Ti2HfSiO8 in Cmm2, orthorhombic, (100)-oriented surface, 9.6 Å thin film; MACE-MPA-0 (machine-learned potential); surface energy 0.60 J/m2
MgAgP in F-43m, (110) surface, 6.4 Å film; DFT-HSE06; surface energy 0.75 J/m2
ScZrRuIr in F-43m, (110) surface, 6.8 Å film; optB88-vdW (remark: doubtful: it includes the strain energy of another functional's geometry); surface energy 2.19 J/m2
Ti3Co2Al3 intermetallic in P-62m, hexagonal, (10-10)-oriented surface, 11.6 Å thin film; DFT-r2SCAN; surface energy 2.56 J/m2
V2RhGa in I4/mmm, (100) surface, 10.3 Å film; HSEsol (remark: doubtful: it includes the strain energy of another functional's geometry); surface energy 2.70 J/m2
VCoGe in Pnma, (100) surface, 8.9 Å film; BEEF-vdW (remark: doubtful: it includes the strain energy of another functional's geometry); surface energy 2.20 J/m2
CoPtNi3Al3 in P4mm, (110) surface, 4.0 Å film; DFT-PBEsol; surface energy 2.04 J/m2
Co2Pd6Ni in Fmmm, (001) surface, 11.4 Å film; DFT-PBEsol; surface energy 2.15 J/m2